{"formula": "Ni2Si", "sg": "Pnma", "case": "B interstitial (B_i), B at its preferred site, with 5 Ni and 3 Si in its coordination shell", "xc": "r²SCAN", "B LVM energy (lowest of 3 modes, fixed host) [meV]": 60, "second-lowest of the three local vibrational mode energies of B (host atoms fixed) [meV]": 76, "energy of the highest of the three local vibrational modes of B in a frozen host lattice [meV]": 95}
{"formula": "freestanding HfO2 membrane with (111) faces and 5 cation layers, derived from the cubic Fm-3m polymorph", "case": "44 Å² surface cell, 2 H2O added to each of the top and bottom faces", "xc": "r²SCAN on r²SCAN+rVV10 geometries", "remark": "not checked against measurements; the film left that phase as it relaxed, and what it became depends on the search; sensitive to the arrangement of H", "vacuum-level difference ΔE_vac between the two sides (absolute value) [eV]": 0.93}